{"compound": "Ag8Sn2Sb", "space_group": "#12", "method": "r2SCAN", "length of lattice vector a [Å]": 6.991, "unit cell dimension b [Å]": 13.10, "c-axis length [Å]": 5.314, "D_calc [g/cm³]": 8.967, "mean nearest-neighbour distance [Å]": 2.813, "conventional unit-cell parameter β [degrees]": 111.6}
{"compound": "Mn6Fe3Co2Ni", "space_group": "#8", "system": "biaxially strained by +0.5% in the (001) plane", "method": "r2SCAN", "length of lattice vector a [Å]": 8.948, "unit cell dimension b [Å]": 7.339, "c-axis length [Å]": 8.518, "D_calc [g/cm³]": 9.137, "mean nearest-neighbour distance [Å]": 2.384, "minimum distance from Ni to its nearest neighbors [Å]": 2.416}
{"compound": "delta-tantalum nitride", "space_group": "#225", "system": "7.5 GPa", "method": "r2SCAN", "length of lattice vector a [Å]": 4.367, "D_calc [g/cm³]": 15.55, "mean nearest-neighbour distance [Å]": 2.183, "minimum distance from N to its nearest neighbors [Å]": 2.183, "largest N–ligand distance in the first coordination shell [Å]": 2.183, "ΔV/V_0 [%]": -2.019, "experiment": "TaN (cubic, Fm-3m) at ambient pressure: a = 4.323 Å (combustion-synthesized powder); TaN (δ, fcc, Fm-3m) at ambient pressure: density 15.6 g/cm³"}
{"compound": "MnCu2Ga", "space_group": "#123", "method": "PBEsol", "length of lattice vector a [Å]": 3.598, "c-axis length [Å]": 3.770, "D_calc [g/cm³]": 8.567, "mean nearest-neighbour distance [Å]": 2.544}